{"compound": "Nb at an Ti site in a-TiB2", "system": "mean over sites", "method": "r²SCAN", "remark": "not checked against measurements; a learned potential made the glass; sites were chosen for an easy hop of the host's atom", "vacancy binding energy, E_b, with a neighbouring Ti vacancy (positive if attractive) [eV]": 0.06, "ΔE‡ for the hop into a neighboring Ti vacancy [eV]": 2.21, "vacancy-hop activation energy relative to Ti self-diffusion (migration barrier difference minus binding energy) [eV]": 0.44}
{"compound": "P at an Ti site in a-Ti47N33O20", "system": "mean over sites", "method": "PBEsol on r²SCAN geometries", "remark": "not checked against measurements; a learned potential made the glass; only 1 site gave a value; sites were chosen for an easy hop of the host's atom", "vacancy binding energy, E_b, with a neighbouring Ti vacancy (positive if attractive) [eV]": -0.28, "vacancy-hop activation energy relative to Ti self-diffusion (migration barrier difference minus binding energy) [eV]": 0.62}